First-principles data

According to DFT-r2SCAN, ZnO (F-43m) (+1% biaxial strain in the (001) plane) has an orientationally averaged effective hole mass (harmonic average) of 0.490 m0, a strain energy per atom of 0.775 meV atom⁻¹ and a direction-averaged in-plane stress σ_ip (positive for tension) of 1.011 GPa. As measured, unstrained ZnO (wurtzite, P63mc) has a hole mass of 0.59 m_e (single value).